Simulation summary

We ran HSEsol on Cs2Te5 (Cmcm, #63) and found that its calculated Eg (direct) is 0.91 eV, its calculated band gap including spin-orbit coupling is 0.82 eV, its crystallographic density Dx is 5.23 g/cc and its decomposition energy ΔEd (compound minus competing phases) is -8 meV per atom.